Simulation summary

At the ωB97M-V//r2SCAN+rVV10 level, BH3 on α-cristobalite SiO2(101) with 2.4 trimethylsiloxy and 2.4 OH groups per nm² (molecular adsorbate, areal density 0.61 nm⁻²) (remark: not checked against measurements; distant slab atoms move, so it may depend on the cell's size; one of several forms of this termination; at best metastable, as a reacted form is lower in r2SCAN+rVV10) shows an E_ads (vs. ½ B2H6) of 0.17 eV.
According to RPBE-D3//r2SCAN+rVV10, AlMe2Cl adsorbed on GaN(0001), with three F for every four top Ga atoms (coverage 0.95 per nm², intact) (remark: not checked against measurements; the slab has an unscreened polarization field; at best metastable, as a reacted form is lower in r2SCAN+rVV10; a bond of the surface opens) has an adsorption energy relative to half a free dimethylaluminum chloride molecule, [AlMe2Cl]2 of -2.17 eV.
At the HSE06-D3(BJ)//r2SCAN+rVV10 level, the reaction As4(g) → As4* (adsorption of a growth species) on clean GaP(001)-2×4 with mixed dimers (2.36 nm² supercell) (remark: not checked against measurements) shows an adsorption energy (negative if bound) of -1.25 eV.
According to r2SCAN+rVV10, AlCl3 adsorbed on the fluorinated m-HfO2(-111) surface with a surface F density of 18.3 nm⁻² (molecular adsorbate, areal density 0.76 nm⁻²) (remark: not checked against measurements; the surface is metastable, as it has a lower form; a bond of the surface opens) has an E_ads (vs. ½ Al2Cl6) of -0.82 eV.
According to RPBE-D3//r2SCAN+rVV10, AlMe2Cl adsorbed on AlN(0001), with three F for every four top Al atoms (molecular adsorbate, areal density 1.00 nm⁻²) (remark: not checked against measurements; the slab has an unscreened polarization field; at best metastable, as a reacted form is lower in r2SCAN+rVV10; a bond of the surface opens) has an adsorption energy relative to half a free dimethylaluminum chloride molecule, [AlMe2Cl]2 of -2.23 eV.